First-principles data

Task: estimate the DFT (r2SCAN) result for a Hf atom occupying a Ti lattice site in TiNb2 (I4/mmm) (1 in every 9 substituted).
Answer: ΔE_sub 0.1 eV

Q: What does PET-OMat-S (machine-learned potential) give for a Co atom occupying a Ni lattice site in MoPtNi4 (F-43m) (1 in every 16 substituted)?
A: The ΔE_sub is 0.2 eV.

Task: estimate the SG4 result for Pb substituting for Bi in Rh3GeBi2 (Cm) (1 in 12) (remark: doubtful: it includes the strain energy of another functional's geometry).
Answer: ΔE_sub 0.3 eV

Task: estimate the DFT-PBEsol result for a Cd atom occupying a Cu lattice site (site 2 of 2) in KCu2NbSe4 (Pm) (1 in every 8 substituted).
Answer: ΔE_sub 1.1 eV

Q: What does r2SCAN+D3(BJ) give for Hf substituting for Al in AlSb (F-43m) (1 in 27) (remark: doubtful: it includes the strain energy of another functional's geometry)?
A: The ΔE_sub is 1.7 eV.

Q: What does PET-OMat-S+D3(BJ) (machine-learned potential) give for a Mn atom occupying a Sb lattice site (5-fold site) in orthorhombic Sb2S3 (1 in every 16 substituted)?
A: The ΔE_sub is -0.2 eV.

Task: estimate the hybrid DFT (HSE06) result for a Ge atom occupying an Al lattice site in Ti2MnPt2CuAl2 (P-4m2) (1 in every 8 substituted).
Answer: ΔE_sub 1.3 eV

Q: What does r2SCAN+D3(BJ) give for a S atom occupying an O lattice site (site 8 of 8) in MgSn3Zn4O8 (Pm) (1 in every 16 substituted)?
A: The ΔE_sub is 3.1 eV.

Q: What does hybrid DFT (HSE06) give for a Bi atom occupying a Sn lattice site in Au2AgIn2Sn (P-4m2) (1 in every 4 substituted)?
A: The ΔE_sub is 0.2 eV.

Q: What does optB88-vdW give for Hg substituting for Al (5-fold site) in CaPt4Al6 (P-6m2) (1 in 18) (remark: doubtful: it includes the strain energy of another functional's geometry)?
A: The ΔE_sub is 2.1 eV.

Q: What does rMS-RPBEl give for As substituting for Ti in AlB2-type TiB2 (P6/mmm) (1 in 8) (remark: doubtful: it includes the strain energy of another functional's geometry)?
A: The ΔE_sub is 7.1 eV.

Q: What does hybrid DFT (HSE06) give for an Ag atom occupying a Ru lattice site (site 1 of 2) in Ru3Rh2CoAl6 (C2/m) (1 in every 6 substituted)?
A: The ΔE_sub is 1.5 eV.

Q: What does r2SCAN+D3(BJ)-ATM give for Cu substituting for Zn in Mg2SnZnO4 (Pmm2) (1 in 4)?
A: The ΔE_sub is 1.9 eV.

Task: estimate the PET-OMat-S (machine-learned potential) result for a Si atom occupying an Al lattice site (site 2 of 7) in MoAl4 (P1) (1 in every 24 substituted).
Answer: ΔE_sub 0.1 eV

Task: estimate the r2SCAN+rVV10 result for a Bi atom occupying a Ti lattice site in TiAu4 (C2/m) (1 in every 6 substituted) (remark: doubtful: it includes the strain energy of another functional's geometry).
Answer: ΔE_sub 2.5 eV

Q: What does hybrid DFT (HSE06) give for a Ba atom occupying a Ca lattice site in Ca2PtNi3 (R-3m) (1 in every 8 substituted) (remark: doubtful: it includes the strain energy of another functional's geometry)?
A: The ΔE_sub is 0.9 eV.